- orthorhombic BeSiN2 (010), t_film = 5.7 Å: r²SCAN electron affinity 2.24 eV
- KPb2C2O6F (No. 194), nanosheet, 2 ML: r²SCAN+D3(BJ) electron affinity 1.91 eV
- Mg2CuAs2O8 (001) (No. 2), t_film = 18.6 Å: PBEsol electron affinity 6.07 eV
- Ta2Se3 (110) (No. 11), t_film = 8.9 Å: HSE06 (remark: doubtful: this k-mesh is coarse for a metal) electron affinity 3.25 eV
- Ga4AlN2As3 (R3m), (11-20) surface, 3.7 Å film: PBEsol electron affinity 3.55 eV
- BeCd2SeTe2 (Imm2), (100) surface, 8.4 Å film: r²SCAN electron affinity 3.60 eV
- TlGeSbBr6 (11-20) (No. 149), t_film = 10.7 Å: r²SCAN electron affinity 4.00 eV
- ZrBrCl (No. 160), nanosheet, 3 ML: rVV10 (remark: doubtful) electron affinity 4.10 eV
- RbKSc2As2O (100) (No. 107), t_film = 4.3 Å: PBEsol electron affinity 1.53 eV
- K2CN2 (100) (No. 12), t_film = 8.1 Å: HISS electron affinity 0.99 eV
- In2Ga3N3As2 (010) (No. 8), t_film = 5.4 Å: r²SCAN electron affinity 4.35 eV
- Na2TiTeO6 (11-20) (No. 148), t_film = 10.8 Å: HSE06 electron affinity 3.98 eV
- TiCo2NiSi2 (Pmn21), (100) surface, 3.6 Å film: PBEsol electron affinity 3.87 eV
- Cd3ZnS2Te2 (P3m1), (11-20) surface, 8.5 Å film: r²SCAN electron affinity 3.82 eV
- Cs3Ag2Cl3Br2 (100) (No. 139), t_film = 5.1 Å: PBEsol electron affinity 2.56 eV
- Hf2Zr2TiSe10 (Cm), sheet, 2 layers: rev-vdW-DF2 electron affinity 5.46 eV
- SnAt2 (P63mc), sheet, 2 layers: r²SCAN+rVV10 electron affinity 3.84 eV
- Cs2SrMnBr6 (10-10) (No. 164), t_film = 20.0 Å: HSE06 electron affinity 1.58 eV
- SrTiN2, (100) film, about 10 Å thick, with Zr for the outermost Ti: PBEsol electron affinity 1.84 eV
- InGa2AsSb2 (Cm), (010) surface, 6.5 Å film: r²SCAN electron affinity 4.49 eV
- In2SSe2 (No. 12), nanosheet, 2 ML: TM electron affinity 4.56 eV
- Zn3SSe2 (Cc), (010) surface, 17.6 Å film: r²SCAN+D3(BJ)+SOC electron affinity 3.78 eV
- ordered Ba0.5Ca0.5As (11-20) (No. 187), t_film = 11.8 Å: HSE06 electron affinity 2.78 eV
- La2Ti2O7, (110)-oriented film, film thickness ~12 Å, plane indexed on the ordered lattice, Se replacing the outermost O atoms: HSE06 electron affinity 2.94 eV